{"formula": "CaAs2(010) slab", "sg": "P21/m", "case": "3.8 Å thick layer", "xc": "r2SCAN", "WF [eV]": 4.09}
{"formula": "Sc2MoSi2(100) slab", "sg": "P4/mbm", "case": "13.3 Å thick layer", "xc": "PBEsol", "WF [eV]": 3.80}
{"formula": "ZrNi2Cu(100) slab", "sg": "I4/mmm", "case": "5.7 Å thick layer", "xc": "LDA", "WF [eV]": 4.22}
{"formula": "TaRuO4(110) slab", "sg": "I41md", "case": "7.2 Å thick layer", "xc": "PBEsol", "WF [eV]": 6.21}
{"formula": "CaCu2Al2(100) slab", "sg": "P4/nmm", "case": "8.3 Å thick layer", "xc": "LDA", "WF [eV]": 4.05}
{"formula": "InSnBi", "case": "(100) film, about 9 Å thick, with Au for the outermost In", "xc": "PBEsol", "WF [eV]": 4.32}
{"formula": "Sc2Fe2CSn2", "sg": "C2/m", "case": "(010) surface, 5.1 Å film", "xc": "vdW-DF", "WF [eV]": 3.45}
{"formula": "Ta6Mo(10-11) slab", "sg": "R-3", "case": "8.2 Å thick layer", "xc": "r²SCAN+rVV10", "WF [eV]": 3.99}
{"formula": "LaAuZn2(001) slab", "sg": "Cmcm", "case": "10.1 Å thick layer", "xc": "HSE06", "WF [eV]": 3.82}
{"formula": "Ag5Al3(100) slab", "sg": "C2/m", "case": "9.2 Å thick layer", "xc": "HSE06", "WF [eV]": 4.25}
{"formula": "BaSrCuGe(11-20) slab", "sg": "R3m", "case": "8.6 Å thick layer", "xc": "PBEsol", "WF [eV]": 2.68}
{"formula": "YZnRhGe2(100) slab", "sg": "I-4m2", "case": "6.0 Å thick layer", "xc": "HSE06", "WF [eV]": 4.26}